DFT results

BaSrMg₄ (space group P6₃mc); PET-OMat-S (machine-learned potential); modulus of rigidity (Hill average): 8.43 GPa; Young's modulus (Voigt–Reuss–Hill average): 22.51 GPa; elastic stiffness c11: 34.69 GPa; elastic stiffness c12: 20.08 GPa; elastic stiffness c13: 13.68 GPa; elastic stiffness c33: 39.73 GPa
Pb₅S₃Te₂ (space group R3̄m); SevenNet-l3i5 (machine-learned potential); enthalpy of formation: -0.48 eV/atom